crystal, symmetry, case, method, remark, result
Au5Ba, #191, "(10-10) face, 16.0 Å film", HISS, -, density of electronic states g(E) within roughly 0.2 eV on either side of the Fermi level 0.289 states/eV per atom
CsAlSe2, C2/c, "(001) surface, 5.5 Å film", GGA-PBEsol, -, calculated energy gap 2.53 eV
FrK2NbO4, I-42m, -, r²SCAN, -, unit-cell edge length a 6.534 Å; lattice constant c 8.232 Å
Cd4Hg2SSe5, R3, "As substituting for Hg (site 1 of 2), 1 in 4", HSE, doubtful: it includes the strain energy of another functional's geometry, substitution energy E_sub 2.56 eV
Co4NiPtAl6, C2/m, -, vdW-DF2, doubtful: it includes the strain energy of another functional's geometry, ΔHf -0.56 eV atom⁻¹
SnSi5C2Ge4, P1, "neutral Si vacancy (site 4 of 5), 24-atom cell, from the pure elements", r2SCAN+SOC, doubtful: it includes the strain energy of another functional's geometry, defect formation enthalpy ΔHf -0.28 eV
Pt4ZnAu3, Fmm2, -, GGA-PBEsol, -, bulk modulus K 216 GPa
In3Pd2, #164, "Fe_Pd, 1 in 12", r²SCAN, -, "unit-cell edge length a 4.555 Å; lattice constant c 5.534 Å; ⟨dNN⟩ (dopant site, 11-fold coordination) 2.870 Å; relative change in volume per atom -0.307 %"
Au2SnSrZn, #119, "neutral V_Sn, 25-atom cell", r²SCAN, -, density of electronic states g(E) within roughly 0.4 eV on either side of the Fermi level 0.431 states/eV per atom
Ti3Te4, C2/m, -, r²SCAN, -, density of electronic states g(E) within roughly 0.2 eV on either side of the Fermi level 0.845 states/eV per atom
Co4FeGa3, #123, -, PBEsol+DMFT, -, long-time d-shell moment in the paramagnet (maximum over sites) 2.555 μ_B; maximum short-time (τ = 0) d-shell moment 2.771 μ_B
AgAl3CuPt, #25, "neutral Al_Cu, 24-atom cell", r2SCAN+SOC, -, density of electronic states g(E) within roughly 0.4 eV on either side of the Fermi level 0.366 states/eV per atom
C3Nb3TaW2, #156, "neutral Ta_W (site 1 of 2), 36-atom cell, from the pure elements", BLYP, doubtful: it includes the strain energy of another functional's geometry, defect formation enthalpy ΔHf -0.67 eV
AlNbO5Sr, #15, "neutral V_Al, 32-atom cell", r²SCAN, doubtful, net spin magnetisation per cell 3 μ_B
Nb4Ti, #12, "(100) face, 13.4 Å film", WC, -, work function φ 3.80 eV
Ba2LaO6Rh, #225, -, r2SCAN+D3(BJ), doubtful: it includes the strain energy of another functional's geometry, ΔHf -2.51 eV atom⁻¹
EuOBr, P4/nmm, "(101) surface, 10.6 Å film", HSE, -, valence band maximum below the vacuum level 4.98 eV
K2CuVSe4, Fddd, "(100) surface, 5.5 Å film", r2SCAN+rVV10, -, valence band maximum below the vacuum level 4.04 eV
AgFeSc2, #123, "neutral Ag_Sc, 32-atom cell, from the pure elements", HSE, doubtful: it includes the strain energy of another functional's geometry, defect formation enthalpy ΔHf 1.79 eV
Al3Cr, #194, "(0001) face, 6.8 Å film", LDA, -, magnetic moment per atom 0.39 μB/atom
Au2Cu2Sn, #127, -, SG4, -, density of electronic states g(E) within roughly 0.2 eV on either side of the Fermi level 0.246 states/eV per atom
La2LuO6Sc, #187, "(11-20) face, 5.6 Å film", HSE, -, valence band maximum below the vacuum level 5.14 eV
AgF2 (argentic fluoride), #60, "(010) face, 5.3 Å film", HSE, -, valence band maximum below the vacuum level 8.15 eV
BiCaNa3Sb2Sr2, #38, "neutral Sr_Ca, 36-atom cell, from the pure elements", HSE, doubtful: it includes the strain energy of another functional's geometry, defect formation enthalpy ΔHf -0.20 eV
Fe2NbV, #123, "neutral Vac_Nb, 32-atom cell", r²SCAN, doubtful, "avg. 1NN radial relaxation around the defect (+ outward, − inward) -0.066 Å; largest displacement magnitude among host-lattice atoms 0.112 Å"
GeP, R3m, "sheet, 1 layer", r2SCAN+D3(BJ), -, ΔHf 0.04 eV atom⁻¹
HfNb2S8Ta, #12, "2D sheet, 2 layers", r²SCAN, -, work function φ 5.61 eV
Cu3AsSe4, I-42m, "Ir substituting for Cu (site 2 of 2), 1 in 12", N12, -, substitution energy E_sub 1.14 eV
As2GaIn2P, #6, "Sn_As (site 4 of 4), 1 in 8", optB88-vdW, doubtful: it includes the strain energy of another functional's geometry, substitution energy E_sub 1.24 eV
GaTaO4, I41md, "W substituting for Ta, 1 in 8", AM05, -, net spin magnetisation per cell 0.999 μ_B; largest local spin magnetic moment μ_spin 0.746 μ_B
ordered Sn0.5Ge0.1Si0.4, #8, "neutral Ge_i, 30-atom cell", r2SCAN+D3(BJ)-ATM, -, calculated largest energy gap near the Fermi level 0.335 eV; calculated energy gap between occupied and unoccupied states 0.000 eV
perovskite YTiO3, Pnma, "S substituting for O (4-fold site), 1 in 24", HSE, -, calculated energy gap between occupied and unoccupied states 2.078 eV; net spin magnetisation per cell 8 μ_B; largest local spin magnetic moment μ_spin 0.736 μ_B